{"compound": "W2CoNiSi2", "space_group": "Ama2", "system": "no spin", "method": "r2SCAN meta-GGA", "bulk modulus [GPa]": 296}
{"compound": "Li3Pd2Pt4Ta3", "space_group": "Cm, No. 8", "method": "r2SCAN meta-GGA", "magnetic moment [μB/atom]": 0.0}
{"compound": "AsGePa2Te2", "space_group": "P4_2/mmc, No. 131", "method": "DFT (PBEsol)", "magnetic moment [μB/atom]": 0.0}
{"compound": "ThTeO4", "space_group": "P2/c", "method": "r²SCANh", "computed least direct gap [eV]": 3.24, "density [g/cm³]": 8.16, "energy above competing phases [meV/atom]": 225}
{"compound": "C8Hf2O2Ta7", "space_group": "R-3m, No. 166", "method": "r²SCAN+rVV10", "formation energy [eV/atom]": -1.2}
{"compound": "CuNbO3", "space_group": "C2/m, No. 12", "method": "DD-r²SCANH with spin-orbit coupling", "excess of the least direct gap over the band gap by DD-r2SCANH [eV]": 0.04}
{"compound": "Be7Mn6", "space_group": "R-3m, No. 166", "method": "r2SCAN meta-GGA", "density [g/cm³]": 4.88, "energy above competing phases [meV/atom]": 53, "cohesive energy [eV/atom]": 3.68, "states at Fermi level [per eV per atom]": 0.48}
{"compound": "ClHeNa", "space_group": "F-43m, No. 216", "method": "PBE0", "computed band gap [eV]": 7.6}
{"compound": "Mg2Mn3O8Zn", "space_group": "C2/m, No. 12", "method": "r2SCAN meta-GGA", "formation energy [eV/atom]": -2.3}
{"compound": "CsMgTe3Y", "space_group": "Cmcm, No. 63", "method": "r2SCAN meta-GGA", "volume [Å³/atom]": 38}
{"compound": "Bi2F7Rb", "space_group": "C2, No. 5", "method": "HSE06 hybrid DFT", "computed band gap [eV]": 6.5}
{"compound": "Ti3In", "space_group": "Pmmn", "method": "r2SCAN meta-GGA", "bulk modulus [GPa]": 107}